DFT-PBEsol predicts that asymmetric coincidence boundary in fcc Ir (Σ27, 35.4°, (1 -4 1)∥(-11 -4 5)) with an C interstitial (MLIP stability rank 3/148 (rank 1 most stable), solute coverage 1.06 atoms/nm²) (remark: not checked against measurements; the solute changed the boundary's structure) has an energy change on moving the solute from its most stable site in bulk Ir to this site (negative if bound) of -2.20 eV. DFT-PBEsol predicts that C diffusion along the coherent interface of Ir(111) with Ru(0001) (1:1 lattice match, 0° rotation, strains of 0.5% and 0.5% in Ru) (remark: the same calculation in r2SCAN missed its lab check; an idealized interface) has a segregation energy from the energetically most favorable site in bulk iridium (negative if exothermic) of -0.47 eV. RPBE gives Ti interface diffusion at the Ir(111) ∥ α-quartz SiO2(0001) CSL interface (O-terminated) (commensurate 13:4 interface supercell, rotated 13.9°, SiO2 strained -0.4%/-0.4%) (remark: the same calculation in r2SCAN missed its lab check; an idealized interface) a segregation energy from the energetically most favorable site in bulk iridium (negative if exothermic) of -2.36 eV. RPBE gives C diffusion along the coincidence interface of Ir(111) with TiN(001) (commensurate 16:11 interface supercell, rotated 4.3°, TiN strained 3.6%/0.3%) (remark: the same calculation in r2SCAN missed its lab check; an idealized interface) a segregation energy from the energetically most favorable site in bulk iridium (negative if exothermic) of -2.21 eV.